formula  space group  case  theory  result
Al2 Ga3 In1 N6  Cm, no. 8  -  GGA-PBEsol  unit-cell parameter a 11.82 angstrom; unit cell dimension b 3.209 angstrom; lattice parameter c 7.655 angstrom
Se2 Ta1 Te2 W1  P-6m2, no. 187  substitutional vanadium on the tungsten site, 1 in 4  rev-vdW-DF2  unit-cell parameter a 3.486 angstrom; lattice parameter c 13.50 angstrom; average distance from the dopant site to its 6 nearest neighbors 2.674 angstrom; ΔV_atom/V_atom 0.150 %